Simulation summary

Task: estimate the HSE06 + spin-orbit coupling result for valence-band holes in O4SnW (P21/c).
Answer: peak thermoelectric power factor per relaxation time at room temperature 13 ×10¹⁰ W/(m K² s), peak thermoelectric power factor per relaxation time at 600 K 22 ×10¹⁰ W/(m K² s) and peak thermoelectric power factor per relaxation time at 900 K 26 ×10¹⁰ W/(m K² s)

Task: estimate the r2SCAN result for Ge3Na2P3 (C2/m) (at a temperature of 300 K).
Answer: size of cubic forces relative to harmonic forces in per cent for classical thermal motion 18, 100 × τ_4ph⁻¹/τ_total⁻¹ for heat-carrying modes 20 and wave-like tunneling share of κ_L in percent 11

Task: estimate the r2SCAN result for AuO6PdTe (C2/c).
Answer: 1D u_rms(Pd) at 0 K 0.030 Å, 1D u_rms(Au) at 0 K 0.030 Å, 1D u_rms(Te) at 0 K 0.029 Å and 1D u_rms(O) at 0 K 0.055 Å

Task: estimate the r2SCAN result for O6SnSr4 (R-3c).
Answer: vibrational Helmholtz energy A_vib at 50 K 49 meV per atom, vibrational Helmholtz energy A_vib at 100 K 47 meV per atom, vibrational Helmholtz energy A_vib at 200 K 34 meV per atom, vibrational Helmholtz energy A_vib at 298 K 13 meV per atom, vibrational Helmholtz energy A_vib at 600 K -93 meV per atom and vibrational Helmholtz energy A_vib at 1000 K -290 meV per atom

Task: estimate the r2SCAN result for O6Pb3Ti (Cmc21).
Answer: powder SHG coefficient 21.5 pm/V, d_max for E(2ω) ∥ E(ω) 35.0 pm/V and Miller's delta 0.195 pm/V

Q: What does r²SCAN+U give for Ba4FeTaO8 (Cmmm)?
A: The 1D u_rms(Ba) at 0 K is 0.036 Å, the 1D u_rms(Fe) at 0 K is 0.040 Å, the 1D u_rms(Ta) at 0 K is 0.027 Å and the 1D u_rms(O) at 0 K is 0.060 Å.

Task: estimate the r²SCAN and HSE06 result for AsMnNa (P4/nmm).
Answer: max. polar LO freq. 251 1/cm

Task: estimate the HSE06 result for perovskite GeO3Zn (Pnma).
Answer: electronic part of the relative permittivity (ε_el) 4.13, refr. index 2.03, birefringence magnitude 0.009, reflectivity below the band gap 0.116 and electronic polarisability 5.65 Å³ per formula unit

Task: estimate the r²SCAN+rVV10 result for ClInO3Se (Pbca).
Answer: constant-volume specific heat capacity at 298 K 0.432 kJ/(kg K)

Q: What does HSE06 + spin-orbit coupling give for valence-band holes in BaF10Se2 (C2/c)?
A: The Seebeck coefficient (1e+18 cm⁻³ doping, 900 K) is 818 μV K⁻¹, the Seebeck coefficient (1e+19 cm⁻³ doping, 900 K) is 620 μV K⁻¹, the Seebeck coefficient (1e+20 cm⁻³ doping, 900 K) is 421 μV K⁻¹ and the Seebeck coefficient (1e+21 cm⁻³ doping, 900 K) is 220 μV K⁻¹.

Q: What does HSE06 + spin-orbit coupling give for electrons in the conduction band of AgAlGeS4 (I-4)?
A: The Seebeck coefficient (1e+18 cm⁻³ doping, 600 K) is -717 μV K⁻¹, the Seebeck coefficient (1e+19 cm⁻³ doping, 600 K) is -520 μV K⁻¹, the Seebeck coefficient (1e+20 cm⁻³ doping, 600 K) is -327 μV K⁻¹ and the Seebeck coefficient (1e+21 cm⁻³ doping, 600 K) is -151 μV K⁻¹.

Task: estimate the HSE06 + spin-orbit coupling result for holes in rock-salt YBi (Fm-3m).
Answer: Seebeck coefficient (1e+18 cm⁻³ doping, 900 K) -19 μV K⁻¹, Seebeck coefficient (1e+19 cm⁻³ doping, 900 K) -19 μV K⁻¹, Seebeck coefficient (1e+20 cm⁻³ doping, 900 K) -18 μV K⁻¹ and Seebeck coefficient (1e+21 cm⁻³ doping, 900 K) -1 μV K⁻¹

Q: What does r²SCAN+rVV10 give for AlPSe4 (P-42c)?
A: The vibrational Helmholtz energy A_vib at 50 K is 37 meV per atom, the vibrational Helmholtz energy A_vib at 100 K is 31 meV per atom, the vibrational Helmholtz energy A_vib at 200 K is 10 meV per atom, the vibrational Helmholtz energy A_vib at 298 K is -21 meV per atom, the vibrational Helmholtz energy A_vib at 600 K is -158 meV per atom and the vibrational Helmholtz energy A_vib at 1000 K is -398 meV per atom.

Q: What does r²SCAN+rVV10 give for BaS3Sr2 (Immm) (at a temperature of 600 K)?
A: The size of cubic forces relative to harmonic forces in per cent for classical thermal motion is 25, the 100 × τ_4ph⁻¹/τ_total⁻¹ for heat-carrying modes is 12 and the wave-like tunneling share of κ_L in percent is 5.

Task: estimate the r2SCAN result for wurtzite-derived N2TiZn.
Answer: refractive index for polarisation parallel to the a-axis 2.685, index of refraction for b-polarized light 2.652 and refractive index for polarisation parallel to the c-axis 2.743

Task: estimate the r2SCAN result for AlB2-type B2Sc (P6/mmm) (at a temperature of 600 K) (remark: metallic, and in good metals electrons carry most of the heat; by r2SCAN, their part is 84 W/(m K) at 300 K; the lattice part leaves out scattering by electrons, so may be too high).
Answer: a-axis phonon thermal conductivity κ_ph 36 W/m-K, lattice thermal conductivity κ_l in the b direction 36 W/m-K and κ_ph ∥ c 26 W/m-K